First-principles data

Calculations on Ti4C2AsSe (P-6m2) with r²SCAN+rVV10 yield an energy of formation of -1.18 eV/atom.